[GGA-PBE] A-type yttrium oxide (11-20) (P-3m1, No. 164), slab thickness = 7.3 Å: valence band maximum below the vacuum level = 4.37 eV